Computed values

Compound & System & Method & Largest Cl-W-N angle [degrees] \\
\hline
gaseous WCl5(NHMe2) & name: pentachloro(dimethylamine)tungsten & ωB97X-D3(BJ) & 174 \\
gaseous WCl5(NHMe)⁻ & doublet, anion of: pentachloro(methylamido)tungsten & ωB97X-D3(BJ) & 173 \\